{"compound": "Pd2Cu3Au3", "space_group": "P2/m", "method": "SCAN", "DOS near E_F (about ±0.2 eV) [states/eV per atom]": 0.415}
{"compound": "Sn5CdTe6", "space_group": "C2/m", "system": "uniaxial strain ∥ [010]: +3%", "method": "PBEsol", "elastic strain energy [meV/atom]": 3.762, "uniaxial stress σ (positive in tension) [GPa]": 1.389}